cubic indium vanadium oxide (In₂V₂O₇) (Fd-3m) was studied in r2SCAN+U+rVV10, where its density equals 6.22 g/cm³ and its energy above competing phases equals 64 meV/atom.

orthorhombic intermetallic ZrTi₂Ni (Cmcm) was studied in DFT (r2SCAN), where its density equals 6.02 g/cm³, its energy above competing phases equals 16 meV/atom, its cohesive energy equals 5.15 eV/atom and its states at Fermi level equals 0.65 per eV per atom.

rhombohedral rubidium cadmium arsenide (RbCd₄As₃) (R-3m) was studied in DFT (r2SCAN), where its density equals 5.77 g/cm³, its energy above competing phases equals -12 meV/atom, its cohesive energy equals 2.06 eV/atom and its states at Fermi level equals 0.01 per eV per atom.

monoclinic strontium zinc molybdenum fluoride (SrZnMoF₇) (P2₁/c) was studied in DFT (r2SCAN), where its density equals 4.83 g/cm³, its energy above competing phases equals 29 meV/atom and its cohesive energy equals 4.56 eV/atom.

Ce2Pt3Al5 (Cmc21) was studied in DFT (r2SCAN), where its density equals 8.93 g/cm³, its energy above competing phases equals 37 meV/atom, its cohesive energy equals 5.32 eV/atom and its states at Fermi level equals 0.66 per eV per atom.

cubic strontium telluride (Sr₄Te₃) (Pm-3m) was studied in DFT (r2SCAN), where its density equals 4.13 g/cm³ and its energy above competing phases equals 89 meV/atom.

Within r2SCAN+U, orthorhombic PbFeO(BO₃) (Pnma) is found to have a density of 6.31 g/cm³ and an energy above competing phases of -5 meV/atom.

rhombohedral cobalt zinc silicide (Co₄ZnSi₃) (R3) was studied in DFT (r2SCAN), where its density equals 7.29 g/cm³, its energy above competing phases equals 31 meV/atom, its cohesive energy equals 4.64 eV/atom and its states at Fermi level equals 0.21 per eV per atom.

ZrSe3 (P21/m) was studied in r2SCAN+rVV10, where its density equals 5.66 g/cm³, its energy above competing phases equals -62 meV/atom and its cohesive energy equals 4.76 eV/atom.

Within DFT (r2SCAN), orthorhombic Ti₆ON₂ (Pnnm) is found to have a density of 5.00 g/cm³, an energy above competing phases of 9 meV/atom, a cohesive energy of 6.13 eV/atom and a states at Fermi level of 0.35 per eV per atom.

rhombohedral AlSiAs (R3m) was studied in DFT (r2SCAN), where its density equals 3.26 g/cm³, its energy above competing phases equals 76 meV/atom and its cohesive energy equals 4.05 eV/atom.

Within DFT (r2SCAN), orthorhombic iron aluminum silicide (FeAl₃Si₂) (Pbcn) is found to have a density of 3.76 g/cm³, an energy above competing phases of 16 meV/atom, a cohesive energy of 4.28 eV/atom and a states at Fermi level of 0.29 per eV per atom.

rhombohedral intermetallic Ho₃Mg₈ (R-3m) was studied in r2SCAN+rVV10, where its density equals 4.28 g/cm³, its energy above competing phases equals 18 meV/atom and its states at Fermi level equals 0.48 per eV per atom.

Experiment gives CdSnO3 (Pnma) a density of 7.615 g/cm³ (perovskite type, X-ray cell volume). Within DFT (r2SCAN), orthorhombic perovskite cadmium metastannate is found to have a density of 7.65 g/cm³, an energy above competing phases of 9 meV/atom and a cohesive energy of 4.21 eV/atom.

Within DFT (r2SCAN), tetragonal intermetallic IrCu₂Ga₇ (P4/mnc) is found to have a density of 8.72 g/cm³, an energy above competing phases of 21 meV/atom, a cohesive energy of 3.68 eV/atom and a states at Fermi level of 0.22 per eV per atom.

orthorhombic gadolinium cobalt boride (Gd₂Co₅B₄) (Fmmm) was studied in DFT (r2SCAN), where its density equals 8.68 g/cm³, its energy above competing phases equals 21 meV/atom, its cohesive energy equals 5.53 eV/atom and its states at Fermi level equals 0.29 per eV per atom.

Mn3Au5 (C2/m) was studied in DFT (r2SCAN), where its density equals 14.21 g/cm³, its energy above competing phases equals 53 meV/atom, its cohesive energy equals 3.61 eV/atom and its states at Fermi level equals 0.34 per eV per atom.

tetragonal barium strontium titanium oxide (BaSr₃Ti₄O₁₂) (P4/mmm) was studied in DFT (r2SCAN), where its density equals 5.36 g/cm³, its energy above competing phases equals 4 meV/atom and its cohesive energy equals 6.45 eV/atom.

Within r2SCAN+rVV10, monoclinic CaHf(AsO₄)₂ (C2/m) is found to have a density of 5.01 g/cm³, an energy above competing phases of 53 meV/atom and a cohesive energy of 5.56 eV/atom.

monoclinic intermetallic Fe₇Ni₂ (C2/m) was studied in DFT (r2SCAN), where its density equals 8.08 g/cm³, its energy above competing phases equals 27 meV/atom, its cohesive energy equals 4.70 eV/atom and its states at Fermi level equals 0.78 per eV per atom.

Within DFT (r2SCAN), orthorhombic calcium indium bromide (CaInBr₃) (Cmcm) is found to have a density of 4.00 g/cm³, an energy above competing phases of -2 meV/atom and a cohesive energy of 3.39 eV/atom.

trigonal bismuth telluride (Bi₂Te) (P-3m1) was studied in HSE06+D3, where its density equals 9.25 g/cm³ and its energy above competing phases equals 1 meV/atom.

In experiments on RuP (Pnma), the density is 8.194 g/cm³ (x-ray). monoclinic RuP (ruthenium monophosphide) (P2₁/c) was studied in DFT (r2SCAN), where its density equals 8.16 g/cm³, its energy above competing phases equals -23 meV/atom and its states at Fermi level equals 0.24 per eV per atom.

Within DFT (r2SCAN), cubic double perovskite Ba₂YbTaO₆ is found to have a density of 8.12 g/cm³, an energy above competing phases of -91 meV/atom and a cohesive energy of 6.49 eV/atom.

monoclinic tantalum telluride (Ta₂Te₃) (C2/m) was studied in optB86b-vdW, where its density equals 9.44 g/cm³, its energy above competing phases equals -11 meV/atom and its states at Fermi level equals 0.48 per eV per atom.

Within DFT (r2SCAN), monoclinic strontium ruthenium oxide (Sr₂Ru₃O₁₀) (C2) is found to have a density of 5.33 g/cm³, an energy above competing phases of 77 meV/atom and a cohesive energy of 5.02 eV/atom.

orthorhombic titanium tin oxide (TiSn₉O₂₀) (Cmmm) was studied in DFT (r2SCAN), where its density equals 6.66 g/cm³, its energy above competing phases equals 10 meV/atom and its cohesive energy equals 4.99 eV/atom.

In experiments on SrAg2GeS4 (tetragonal, I-42m), the density is 4.688 g/cm³ (calculated from X-ray cell). Within DFT (r2SCAN), orthorhombic SrAg₂GeS₄ (I222) is found to have a density of 4.62 g/cm³, an energy above competing phases of -25 meV/atom and a cohesive energy of 3.78 eV/atom.

As measured, Pt5Se4 (P21/c) has a density of 13.02 g/cm³ (luberoite, calculated from X-ray cell). Within DFT (r2SCAN), Pt5Se4 (P21/c) is found to have a density of 12.69 g/cm³, an energy above competing phases of -39 meV/atom, a cohesive energy of 4.65 eV/atom and a states at Fermi level of 0.31 per eV per atom.

tetragonal cadmium indium oxide (Cd₃InO₄) (I-42m) was studied in DFT (r2SCAN), where its density equals 6.55 g/cm³, its energy above competing phases equals 104 meV/atom, its cohesive energy equals 3.37 eV/atom and its states at Fermi level equals 0.11 per eV per atom.

Within DFT (r2SCAN), cubic barium hafnium iridium oxide (Ba₂HfIrO₆) (Fm-3m) is found to have a density of 9.00 g/cm³, an energy above competing phases of 11 meV/atom, a cohesive energy of 6.21 eV/atom and a states at Fermi level of 0.36 per eV per atom.

Ba2CdTeO6 (R-3) was studied in DFT (r2SCAN), where its density equals 6.91 g/cm³, its energy above competing phases equals -68 meV/atom and its cohesive energy equals 4.62 eV/atom.